First-principles data

Ba on the Hf site paired with W on the Hf site (Ba_Hf–W_Hf) in monoclinic HfO2 (P21/c) (charge +1, spin 1/2, about C1 symmetry, nucleus: W with 7 O at 1.79 to 2.25 Å, part of the defect, 4.68 Å from the atom with the most spin) was studied in PBEsol on HSE06 geometries (remark: transition-metal guests' couplings missed their lab check; a lower, rearranged state exists; the PAW potential made test molecules' isotropic parts too large; the isotropic part lacks core polarization), where its ¹⁸³W isotropic hyperfine coupling constant equals -0.23 MHz.